## tetragonal InGa₆Al (P4/mmm, no. 123)
DFT (r2SCAN) results
formation energy from the elements: 0.14 eV atom⁻¹